vdW-DF3-opt2 gives ScHfPt4Si2 in Amm2 a density of states within about 0.2 eV of the Fermi level of 0.331 states/eV per atom.

PBE0 predicts that monoclinic BaMnAs2O8 in C2/m, No. 12 has a largest spin moment on one atom of 2.912 μB.

vdW-DF gives ZrGeO4 in I41/a (+4.5% shear strain between [100] and [001]) (remark: doubtful) a hole mass (harmonic mean over directions) of 1.490 m_e.

PBEsol+DMFT gives YRh2GeP in I4mm a largest lasting moment of a d shell in the paramagnet of 0.079 μB, a largest instantaneous moment of a d shell of 1.193 μB and a mass enhancement of the quasiparticles of 1.091.

MS1 predicts that tetragonal CuCdGe2As4 in I-4, No. 82 (remark: doubtful: the average over energy may be far from the value at the Fermi level itself, and can even change the other way) has a density of states within about 0.2 eV of the Fermi level of 0.460 states/eV per atom.

r²SCAN gives Na2LiNiH6 in Fm-3m (at 3 GPa) a volume of 8.2 Å³/atom.

LDA gives Ca4AuCu3 in Pmm2 a density of states within about 0.2 eV of the Fermi level of 0.535 states/eV per atom.

rVV10 gives triclinic C30H12S4 in P-1, No. 2 a calculated band gap of 0.65 eV.

r²SCAN gives monoclinic Si5Te6 in C2/m, No. 12 (in the Si5Se6 lattice) a mean distance to the nearest neighbour of 2.667 Å and a mean distance from the Te site to its 5 nearest neighbours of 2.689 Å.

r2SCAN-L predicts that trigonal NbTi2SnS8 in P3m1, No. 156 has a density of states within about 0.4 eV of the Fermi level of 0.323 states/eV per atom.

LDA gives Sr4Mg4SnGe3 in Pm (remark: doubtful: it includes the strain energy of another functional's geometry) a formation energy of -0.65 eV/atom.

HSE06+D3(BJ) predicts that TiWS3Se in P3m1 (on the lattice of NbWS3Se) has a density of states within about 0.4 eV of the Fermi level of 0.147 states/eV per atom.